Simulation summary

According to r2SCAN+rVV10, for one domain at 0 K, lithium tetraiodoaluminate (Pc) has a magnitude of the longitudinal piezoelectric coefficient d_33 along c of 6.3 pC/N.

At the PBEsol, for one domain at 0 K level, Li2BeH4 (Pna21) shows a magnitude of the longitudinal piezoelectric coefficient d_33 along c of 31.6 pC/N.

At the r2SCAN, for one domain at 0 K level, α-boron trioxide shows a magnitude of the longitudinal piezoelectric coefficient d_33 along c of 0.0 pC/N.

At the r2SCAN, for one domain at 0 K level, wurtzite lithium chloride shows a magnitude of the longitudinal piezoelectric coefficient d_33 along c of 18.2 pC/N.

At the r2SCAN, for one domain at 0 K level, BaH(BH4) (P63mc) shows a magnitude of the longitudinal piezoelectric coefficient d_33 along c of 38.6 pC/N.

At the r2SCAN, for one domain at 0 K level, NaMg4(AsO4)3 (I-42d) shows a magnitude of the longitudinal piezoelectric coefficient d_33 along c of 0.0 pC/N.

At the r2SCAN, for one domain at 0 K level, CsNaLi3Cl5 (Pmc21) shows a magnitude of the longitudinal piezoelectric coefficient d_33 along c of 2.2 pC/N.

According to r2SCAN+rVV10, for one domain at 0 K, K2TeS2 (Imm2) has a magnitude of the longitudinal piezoelectric coefficient d_33 along c of 89.4 pC/N.

At the r2SCAN+rVV10, for one domain at 0 K level, Na2AgBiBr6 (R3) shows a magnitude of the longitudinal piezoelectric coefficient d_33 along c of 0.5 pC/N.

According to r2SCAN, for one domain at 0 K, dilithium hydrogen phosphate (Pmn21) has a magnitude of the longitudinal piezoelectric coefficient d_33 along c of 23.6 pC/N.

At the PBEsol, for one domain at 0 K level, BaAlO(BO3) (P3) shows a magnitude of the longitudinal piezoelectric coefficient d_33 along c of 52.4 pC/N.

At the a symmetry test for piezoelectricity level, RbLiCl2 (Cmcm) shows a magnitude of the longitudinal piezoelectric coefficient d_33 along c of 0.0 pC/N, a maximum thickness-mode coupling k_t² for longitudinal bulk acoustic waves of 0.0 %, a maximum longitudinal piezoelectric coefficient d_33 of 0.0 pC/N, a maximum longitudinal piezoelectric constant e_33 of 0.00 C m⁻², a max. clamped-film piezoelectric constant e31,f of 0.00 C m⁻² and a maximum longitudinal piezoelectric voltage coefficient of 0 mV m/N.

At the r2SCAN+rVV10, for one domain at 0 K level, K2BaBr4 (I-42d) shows a magnitude of the longitudinal piezoelectric coefficient d_33 along c of 0.0 pC/N.

According to r2SCAN, for one domain at 0 K, wurtzite lithium fluoride has a magnitude of the longitudinal piezoelectric coefficient d_33 along c of 31.2 pC/N.

At the r2SCAN, for one domain at 0 K level, lithium calcium germanate (Pmn21) shows a magnitude of the longitudinal piezoelectric coefficient d_33 along c of 13.7 pC/N.

At the r2SCAN+rVV10, for one domain at 0 K level, LaGaN2 (I-42d) shows a magnitude of the longitudinal piezoelectric coefficient d_33 along c of 0.0 pC/N.

At the r2SCAN, for one domain at 0 K level, SmInO3 (P63cm) shows a magnitude of the longitudinal piezoelectric coefficient d_33 along c of 0.6 pC/N.

At the a symmetry test for piezoelectricity level, NaLi3Zn2Cl8 (P21/m) shows a magnitude of the longitudinal piezoelectric coefficient d_33 along c of 0.0 pC/N, a maximum thickness-mode coupling k_t² for longitudinal bulk acoustic waves of 0.0 %, a maximum longitudinal piezoelectric coefficient d_33 of 0.0 pC/N, a maximum longitudinal piezoelectric constant e_33 of 0.00 C m⁻², a max. clamped-film piezoelectric constant e31,f of 0.00 C m⁻² and a maximum longitudinal piezoelectric voltage coefficient of 0 mV m/N.

According to r2SCAN, for one domain at 0 K, cesium chlorate (R3m) has a magnitude of the longitudinal piezoelectric coefficient d_33 along c of 4.4 pC/N.

At the r2SCAN, for one domain at 0 K level, BNGS (P321) shows a magnitude of the longitudinal piezoelectric coefficient d_33 along c of 0.0 pC/N.

According to r2SCAN, for one domain at 0 K, lithium calcium silicate (Cm) has a magnitude of the longitudinal piezoelectric coefficient d_33 along c of 1.5 pC/N.

According to r2SCAN, for one domain at 0 K, SrMg2Se3 (Cmc21) has a magnitude of the longitudinal piezoelectric coefficient d_33 along c of 45.1 pC/N.

According to r2SCAN, for one domain at 0 K, lithium dititanate (Ccc2) has a magnitude of the longitudinal piezoelectric coefficient d_33 along c of 6.2 pC/N.

According to r2SCAN+rVV10, for one domain at 0 K, Ba2CaCl6 (P-62m) has a magnitude of the longitudinal piezoelectric coefficient d_33 along c of 0.0 pC/N.